First-principles data

According to r²SCAN, Ga$_{2}$(CN$_{2}$)$_{3}$ (space group R$\bar{3}$c) has a heat of formation of -0.07 eV per atom.
At the r²SCAN level, ScTaC$_{2}$ (space group Pnma) shows a heat of formation of -0.58 eV per atom.